Simulation summary

* Au atom dissolved interstitially in amorphous SiO2, charge -1 e, most stable site in each amorphous cell, cell-averaged: r²SCAN (remark: a learned potential made the glass) Bader effective charge of Au, positive for electron loss -0.64 e, total magnetic moment 0.0 μ_B
* first intermediate in the aqueous cleavage of the Si-Si bond of SiH-Si at a corner of a ten-atom cage cut from silicon and capped with H, as on a (111) face (a cluster model of silicon) by HF2⁻ with NH4⁺, 3 further explicit waters, etchant at 1 mol/L, its parts already together, associative path; at this point: adduct: B3LYP-D4/C-PCM Si–Si_LG distance (LG: leaving group) 2.349 Å, Si–F distance to the incoming group 1.891 Å, entering group–reaction centre–leaving group bond angle 90 deg